According to PBE, A7 Sb (+3.6% biaxial strain in the (0001) plane) has a cell parameter a of 4.535 Å, a cell parameter along the c axis of 11.07 Å, a crystal density of 6.151 g/cm3, a mean distance to the closest neighbouring atom of 3.002 Å, a shortest center-to-vertex distance in the Sb coordination polyhedron of 3.002 Å and a longest Sb–neighbour distance in the first coordination sphere of 3.002 Å. In experiments on unstrained Sb (A7, R-3m), a = 4.307, c = 11.273 Å (299 K). In experiments on unstrained Sb (alpha (grey), rhombohedral, R-3m), the density is 6.68 g/cm³ (298 K).
At the PBEsol level, CdPb3Te4 (Pm-3m) (+2.4% biaxial strain in the (001) plane) shows a strain energy per atom of 13.22 meV/atom and an average in-plane stress (σ$_{xx}$ + σ$_{yy}$)/2 (tensile > 0) of 2.587 GPa.
According to rSCAN, Hf6 Ni1 Sb2 (P-62m) (-0.5% biaxial strain in the (0001) plane) has a mean density of states in a window of roughly ±0.2 eV centred on E$_{F}$ of 0.541 states/eV per atom.
According to r²SCAN, Cs1 Na1 Se1 (F-43m) (remark: doubtful: the cell is unstable against strain in DFT) has a C$_{11}$ of 32.04 GPa, a C$_{12}$ of 11.41 GPa and a C$_{44}$ of -5.34 GPa.
According to GW (G0W0@PBE), CaHfO3 (Pm-3m) (on the lattice of SrHfO3) has a calculated min. direct gap of 5.310 eV.
According to PBE+U, Mn3 O6 Te1 (R-3) (remark: not the ground state) has a magnetic moment of 1.50 Bohr magnetons per atom.
According to PBEsol, ordered In$_{0.5}$Ga$_{0.5}$BN$_{2}$ (P3m1) has a calculated min. direct gap of 0.877 eV.
At the r²SCAN level, O4 Si1 Ti1 (Cmmm) shows an atomic volume of 9.1 Å^3/atom.
According to LDA, Au1 Li1 (P6$_{3}$/mmc) (on the lattice of AuSn) has a calculated electronic band gap of 0.00 eV.
At the SevenNet-0 (machine-learned potential) level, ordered Sn$_{0.5}$Ge$_{0.5}$ (P6$_{3}$mc) shows an atomic volume of 30.0 Å^3/atom.
According to HSE06@PBE, an isolated sheet of ordered W$_{0.5}$Mo$_{0.5}$Se$_{2}$ (remark: doubtful: the step to a band edge, which was taken from another method's bands, may not hold here) has an E$_{vac}$ − E$_{CBM}$ of 3.25 eV.
According to BLYP, 15R-SiC (-1.5% biaxial strain in the (0001) plane) has a hole eff. mass (directional harmonic avg.) of 0.761 m0. Experiment gives unstrained SiC (α, P63mc) a hole mass of 1 m_e (weighted average).